Simulation summary

full-Heusler TaFe₂Al by DFT (LDA) -> volume 12 Å³ per atom
GeSi₂ [P3m1, #156], ε_[0001] = +2.4%, uniaxial by MS1 -> energy relative to the unstrained cell 7.686 meV/atom, uniaxial stress, positive in tension 4.714 GPa
MgY3O [Pm-3m] by DFT-HSE06 (remark: doubtful) -> density of states within about 0.2 eV of the Fermi level 0.351 states/eV per atom
MgCaNi₂P₂ [P3̄m1, #164] by DFT-PBEsol -> energy of formation -0.8 eV per atom
SrCdZn₂Si₂ [P3̄m1, #164] by PET-OMat-S (machine-learned potential) -> volume 21 Å³ per atom
Hg5S4Se [R3m] by MACE-MPA-0 (machine-learned potential) -> shear modulus (Hill average) 14.28 GPa, Young's modulus (Hill average) 38.82 GPa, elastic constant C11 70.56 GPa, elastic constant C12 35.54 GPa, elastic constant C13 30.94 GPa, elastic constant C33 79.07 GPa
MgBi₂F₈ [C2/m, #12] by DFT-PBEsol -> bulk modulus 68 GPa
InB3P2Sb2 [P-4m2] by LAK -> energy of formation 0.2 eV per atom
BeZnB [F4̄3m, #216] by DFT-r2SCAN -> volume 10 Å³ per atom
HfSi6C2Ge5 [R3m] by DFT-HSE06 -> computed band gap 0.0 eV
Sc2Au3Ag [P4mm] by DFT (LDA) -> computed band gap 0.0 eV
MgLa₂ [Cmcm, #63], +0.5% equibiaxial strain in (001) by DFT-PBEsol -> density of states within about 0.2 eV of the Fermi level 1.127 states/eV per atom, energy relative to the unstrained cell 0.368 meV/atom, mean in-plane stress, positive in tension 0.312 GPa
CuCdZnO₃ [P3̄m1, #164] by vdW-DF2 -> net moment 0.2 μB per atom
SrAl₂Te₄ [P4/nbm, #125], (110) in-plane biaxial strain of -3%, no out-of-plane cell relaxation by DFT-PBEsol (remark: doubtful) -> static permittivity 12
C₂GeSi₇ [R3m, #160] by DFT (LDA) -> density of states within about 0.2 eV of the Fermi level 0.130 states/eV per atom
Cd2PdCuP2 [P-6m2] by optB88-vdW -> density of states within about 0.2 eV of the Fermi level 0.403 states/eV per atom